DFT results

Q: What does HSE06 on r2SCAN geometries give for a Zn atom (neighbours O at 1.90, 1.91 and 1.93 Å; nearest metal Zn at 2.97 Å; 2.21 Å from the defect) at an O vacancy (charge +2; the missing O was bonded to 3 In and 1 Zn; nearest metals In at 2.2 Å, Zn at 2.2 Å, In at 2.5 Å, In at 2.5 Å and Zn at 3.2 Å) in non-crystalline In-Zn oxide of metal composition In:Zn = 1:2 (remark: such values missed their lab check; a learned potential made the glass; includes a lasting rearrangement of the glass)?
A: The quadrupole coupling C_Q of ⁶⁷Zn is 49.1 MHz and the field-gradient asymmetry η is 0.25.

Q: What does HSE06 on r2SCAN geometries give for a Zn atom (bonded to 4 O; 2.96 Å from the defect) at an O vacancy (charge +2; the missing O was bonded to 4 Zn; nearest metals Zn at 2.4 Å, Zn at 2.8 Å, Zn at 3.0 Å, Zn at 3.1 Å and Ga at 3.6 Å) in amorphous 1:3:6 indium-gallium-zinc oxide (remark: such values missed their lab check; a learned potential made the glass; includes a lasting rearrangement of the glass)?
A: The quadrupole coupling C_Q of ⁶⁷Zn is -23.8 MHz.